First-principles data

According to r²SCAN, the Cs3Au2(001) surface (space group Pnma) has a work function Φ of 1.8 eV.

At the r²SCAN level, the Pd7In5(010) surface (space group C2/m) shows a work function Φ of 4.5 eV.

At the r²SCAN level, the TaNb7(101) surface (space group I4/mmm) shows a work function Φ of 4.0 eV.

According to r²SCAN, the NaHf3N4(201) surface (space group C2/m) has a work function Φ of 1.7 eV.

According to r²SCAN, the Pt2PdSi(011) surface (space group Pnma) has a work function Φ of 5.0 eV.

At the r²SCAN level, the Mo2Fe3Si(0001) surface (space group P63/mmc) shows a work function Φ of 4.3 eV.

According to r²SCAN, the Mn2Al5(21-32) surface (space group P63/mmc) has a work function Φ of 4.2 eV.

According to r²SCAN, the SrAu2As4(013) surface (space group Fddd) has a work function Φ of 4.3 eV.

At the r2SCAN+rVV10 level, the Zr2NiAl3(11-23) surface (space group R-3m) shows a work function Φ of 4.1 eV.

At the r²SCAN level, the G-phase MnAl12(310) surface shows a work function Φ of 4.2 eV.

At the r²SCAN level, the B2 ScPt(111) surface shows a work function Φ of 3.5 eV.

According to r2SCAN+rVV10, the Sr2Ga(001) surface (space group C2/m) has a work function Φ of 2.5 eV.